Calculated properties

According to DFT (r2SCAN), GaAl4AsSb4 (R3m) (-3% biaxial strain in the (0001) plane) has an atomic volume of 27 Å³ per atom.
According to DFT (r2SCAN), KMgCuS2 (P2/c) (P = 4.5 GPa) has an a of 7.156 Å, a lattice constant b of 5.347 Å, a c-axis lattice parameter of 5.858 Å, a ρ of 3.104 g/cm³, an average nearest-neighbor distance of 2.391 Å and a shortest center-to-vertex distance in the Mg coordination polyhedron of 2.429 Å.
At the DFT (r2SCAN) level, Sr2ScBiO6 (R-3) shows a static k value of 34.
At the SevenNet-l3i5 (machine-learned potential) level, SrCaRhGa (R3m) shows a B0 of 27 GPa.
According to DFT (r2SCAN), Ti5TaSb2 (P-4m2) has a theoretical VBM–CBM gap of 0.0 eV.
According to r²SCAN+rVV10, Ga3Al3TeSe2S3 (P31m) (biaxially strained by -1% in the (0001) plane) has a theoretical lowest direct bandgap of 1.949 eV.
At the DFT (PBEsol) level, Hg2GaAl (C2/m) shows a ΔHf of 0.0 eV per atom.
According to DFT (PBEsol), In4Al3GaO12 (P-1) has an atomic volume of 10 Å³ per atom.